DFT results

derived from Berry phases for the Born charges (r²SCAN) predicts that Cr$_3$InS$_8$Zn$_2$ (R-3m) has a ⟨Z*⟩(In) of 3.32 e.

derived from Berry phases for the Born charges (r²SCAN) predicts that Cd$_2$InMo$_3$Se$_8$ (R-3m) has a ⟨Z*⟩(In) of 3.41 e.

derived from Berry phases for the Born charges (r²SCAN) predicts that AlInMnS$_4$ (I-4) has a ⟨Z*⟩(In) of 2.84 e.